1. GeNbO (#12): DFT (r2SCAN) heat of formation -1.27 eV per atom
2. CoV₃W₂Te₁₂ (#156), double counting: fixed, bands: r2scan, kelvin: 600: r2SCAN+DMFT at 600 K with a fixed double counting, paramagnetic E_g (DMFT, paramagnetic) 0.0 eV, largest long-lived local moment of the paramagnet along a single axis from dynamical mean-field theory 0.78 μ_B, maximum instantaneous local moment along a single axis (DMFT) 1.97 μ_B
3. CuTiSbS₄ (#31): r2SCAN+rVV10 calculated energy band gap 0.49 eV
4. ZnNbN (Pm): DFT (r2SCAN) magnetic moment 0.00 μ_B/atom
5. FePd₂Au (#123), (212)-oriented surface: DFT (r2SCAN) E_vac − E_F 4.76 eV
6. NbS₃-I (#2): r2SCAN+rVV10 magnetic moment 0.00 μ_B/atom
7. K₂NaSbCl₆ (#14): HSEsol heat of formation -1.62 eV per atom
8. Cu₂TiO₅ (#63): r2SCAN+U heat of formation -1.47 eV per atom
9. Ca₂ZrO₃ (#148): DFT (r2SCAN) maximum magnetic moment on an individual atom 0.12 μ_B
10. BaHg₂(AsO₄)₂ (#12): hybrid DFT (HSE06) calculated E_g (direct) 3.11 eV
11. Cs₂CdSe₃ (#9): r2SCAN+rVV10 modulus of elasticity in shear 4 GPa, Young's modulus 12 GPa
12. NaTa₃O₅F (#71): DFT (r2SCAN) modulus of elasticity in shear 93 GPa, Young's modulus 237 GPa